AuCu2GaTe4 (space group I-42m), Cd substituting for Ga, 1 in 4
functional: r²SCAN
electronic density of states near the Fermi level (within about 0.4 eV): 0.547 states/eV per atom

rock-salt LaS (space group Fm-3m)
functional: DFT-LDA
electronic density of states near the Fermi level (within about 0.4 eV): 0.536 states/eV per atom